Task: estimate the DFT-PBE result for C1 Ge1 Sn2 [P-4m2] (remark: doubtful).
Answer: density of states within about 0.2 eV of the Fermi level 0.204 states/eV per atom

Q: What does Stillinger-Weber (force field) give for Zn6SSe4Te [P3m1]?
A: The elastic constant C44 is 27.87 GPa, the Poisson's ratio (Hill average) is 0.317, the longitudinal speed of sound in a polycrystal is 4.919 km/s, the transverse speed of sound in a polycrystal is 2.544 km/s and the elastic Debye temperature is 296.4 K.

Task: estimate the rSCAN result for ordered Zr0.5Ti0.5Si [Pmmn] (lattice fixed to that of ZrTiGe2).
Answer: density of states within about 0.2 eV of the Fermi level 0.404 states/eV per atom

Q: What does revPBE give for Ba3 O9 Ti2 Zr1 [P4/mmm] (remark: doubtful)?
A: The hole mass (harmonic mean over directions) is 1.275 m_e.

Q: What does GFN1-xTB (tight binding) give for Co3 Ir1 Si4 [R3]?
A: The bulk modulus is 172 GPa.

Q: What does DFT-PBE give for Cr1 Hf1 N3 Ti1 [Imm2]?
A: The volume is 10.2 Å³/atom.

Experiment gives unstrained La1 P2 Pd2 (ThCr2Si2 type, I4/mmm) a = 4.188, c = 9.857 Å (X-ray powder diffraction).
Task: estimate the DFT-PBEsol result for La1 P2 Pd2 [I4/mmm] (+3.6% biaxial strain parallel to (001)).
Answer: lattice constant a 4.306 Å, lattice constant c 9.526 Å, density 7.778 g/cm³, mean distance to the nearest neighbour 2.539 Å, shortest distance from Pd to its first shell of neighbours 2.493 Å and longest distance from Pd to its first shell of neighbours 2.493 Å

Task: estimate the DFT-r2SCAN result for Cd3SeTe2 [C222] (-4.5% biaxial strain in the (100) plane, other dimensions held).
Answer: energy relative to the unstrained cell 49.97 meV/atom and mean in-plane stress, positive in tension -6.407 GPa

Task: estimate the DFT-PBE result for Al1 Ga6 P7 [R3m].
Answer: lattice constant a 3.894 Å, lattice constant c 66.74 Å, density 3.764 g/cm³ and mean distance to the nearest neighbour 2.383 Å

Q: What does DFT-PBEsol give for As1 Ca2 Rb2 Sb1 [P4mm] (+0.5% biaxial strain parallel to (001)) (remark: without LO-TO splitting)?
A: The highest zone-center phonon frequency is 206 cm-1.

Task: estimate the DFT-PBEsol result for PtPdNi2Si4 [Pm] (-1.2% biaxial strain in the (100) plane).
Answer: lattice constant a 5.396 Å, lattice constant b 3.390 Å, lattice constant c 11.47 Å, density 8.405 g/cm³, mean distance to the nearest neighbour 2.325 Å and shortest distance from Pt to its first shell of neighbours 2.406 Å

Task: estimate the DFT-PBE result for a sheet of WMoS4 (+0.5% biaxial strain in its plane).
Answer: energy relative to the unstrained cell 0.599 meV/atom and mean in-plane stress, positive in tension 0.818 N/m